Simulation summary

With r²SCAN on r²SCAN+rVV10 geometries, we obtain for a free-standing (111) film of 4 cation layers cut from polar orthorhombic (Pca21) Hf0.5Zr0.5O2 (polar axis c, Hf and Zr in alternate planes, with 1 × (F⁻ added on the positive face and O replaced by F on the negative face) per 45 Å² cell) (remark: not checked against measurements) a specific surface energy (mean of both faces, relative to the crystal and free HF and H2O at 0 K) of 0.83 J m-2, a ΔE vs. bulk m-phase (P21/c) and free HF and H$_2$O at 0 K of 348.0 meV per cation, a ΔE$_{bulk}$ of the parent phase relative to the m-phase (P21/c) of 54.6 meV per cation, an E(modified film + released H$_2$O) − E(bare film + consumed HF), per pair of charges added to the faces of -3.148 eV and a vacuum level difference between the polar faces (positive minus negative) of 0.38 eV.

Calculations on an unsupported 5-cation-layer HfO$_2$ (101) slab cleaved from the tetragonal P42/nmc phase (orientation referred to a 3.6 Å × 3.6 Å × 5.2 Å cell, in-plane strain ε$_{xx}$ = ε$_{yy}$ = -3%, uncovered faces) with PBEsol on r²SCAN+rVV10 geometries (remark: not checked against measurements) yield a specific surface energy (mean of both faces, relative to the equally strained crystal) of 1.18 J m-2, a ΔE vs. unstrained bulk m-phase (P21/c) of 436.8 meV per cation, an energy of the bulk counterpart under the same strain above the strain-free bulk P21/c phase of 127.2 meV per cation and a magnitude of the vacuum-level step across the film of 0.00 eV.